Calculated properties

orthorhombic beryllium silicon nitride by r2SCAN => one-dimensional root-mean-square displacement of beryllium at 0 K 5.8 pm, one-dimensional root-mean-square displacement of beryllium at room temperature 6.5 pm, one-dimensional root-mean-square displacement of nitrogen at 0 K 4.6 pm, one-dimensional root-mean-square displacement of nitrogen at room temperature 5.3 pm, one-dimensional root-mean-square displacement of silicon at 0 K 3.7 pm, one-dimensional root-mean-square displacement of silicon at room temperature 4.7 pm
Zn3GaAlSe6 (R3) by r2SCAN => r.m.s. amplitude of thermal vibration of Zn along the c-axis at T = 298 K 0.119 angstrom, 298 K rms displacement ⟨u_⊥c²⟩^(1/2) of zinc atoms 0.115 angstrom, r.m.s. amplitude of thermal vibration of Ga along the c-axis at T = 298 K 0.102 angstrom, 298 K rms displacement ⟨u_⊥c²⟩^(1/2) of gallium atoms 0.104 angstrom, r.m.s. amplitude of thermal vibration of Al along the c-axis at T = 298 K 0.101 angstrom, 298 K rms displacement ⟨u_⊥c²⟩^(1/2) of aluminum atoms 0.103 angstrom